Calculated properties

An isolated sheet of vanadium oxytrifluoride (P21/c, #14) (1-layer) was studied in HSE06+D3(BJ), where its valence band maximum below the vacuum level equals 11.27 eV.

the Rb2PdF6 (111) surface (Fm-3m, #225) (thickness t = 4.9 Å) was studied in rev-vdW-DF2, where its valence band maximum below the vacuum level equals 6.85 eV.

The (10-11) surface of BaCaBiBr (R-3m) (4.5 Å film) was studied in PBEsol, where its valence band maximum below the vacuum level equals 4.32 eV.

Within r2SCAN, a (100) surface slab of EuTiO3Cl (with a thickness of about 9 Å) is found to have a valence band maximum below the vacuum level of 6.02 eV.